Simulation summary

1. gaseous MoCl4(NH2)⁺, singlet, cation of: amidotetrachloromolybdenum: ωB97X-D3(BJ) largest Cl–Mo–N bond angle 121 °
2. gaseous MoCl3(NCMe), name: (acetonitrile)trichloromolybdenum: ωB97X-D3(BJ) largest Cl–Mo–N bond angle 157 °
3. gaseous MoCl3(NEtMe)⁻, quartet, anion of: trichloro(ethylmethylamido)molybdenum: ωB97X-D3(BJ) largest Cl–Mo–N bond angle 125 °